{"formula": "yttrium substituting for gallium at the 180-degree domain wall on (21-30) in wurtzite GaN", "case": "IDB* inversion domain boundary, kinks every 2½ unit cells, wall step by motion of these kinks, defect charge 0, 1 defect per 87 Å² of wall", "xc": "LDA on r2SCAN+rVV10 geometries", "remark": "not checked against measurements", "binding energy to the wall (positive if they attract) [eV]": 0.177, "size of its energy difference between the two domains [eV]": 0.000}
{"formula": "oxygen substituting for nitrogen at the 180-degree domain wall on (10-10) in wurtzite GaN", "case": "inversion boundary IDB* with zigzag structure, defect with q = +1, periodic wall area 99 Å² per defect", "xc": "r2SCAN on r2SCAN+rVV10 geometries", "remark": "not checked against measurements; uncorrected for its images' field, which can attract the wall", "binding energy to the wall (positive if they attract) [eV]": 0.195, "size of its energy difference between the two domains [eV]": 0.000}
{"formula": "Al substituting for Hf at the 180° domain wall on (100) in ferroelectric orthorhombic (Pca2_1) HfO2", "case": "tetragonal order parameter of equal sign on both sides, polar layers in registry, charge q = -1, defect at (0.5, 0, 0.5) referred to the nonpolar parent cell, 51 Å² of wall per defect", "xc": "HSE06 on r2SCAN+rVV10 geometries", "remark": "not checked against measurements; the wall slides freely from some places; the fixed cell favours places midway through a step; the wall is held partway through a step, so it depends on the defects' spacing; uncorrected for its images' field, which can attract the wall", "binding energy to the wall (positive if they attract) [eV]": 0.451}
{"formula": "Gd in place of Hf at the 180° domain wall on (010) in polar orthorhombic (Pca21) HfO2", "case": "with the tetragonal pattern kept and the polar layers in register, charge -1, defect at (0, 0, 0) of the non-polar parent's cell, one defect per 53 Å² of wall", "xc": "LDA on r2SCAN+rVV10 geometries", "remark": "not checked against measurements; uncorrected for its images' field, which can attract the wall", "binding energy to the wall (positive if they attract) [eV]": 0.076, "size of its energy difference between the two domains [eV]": 0.002}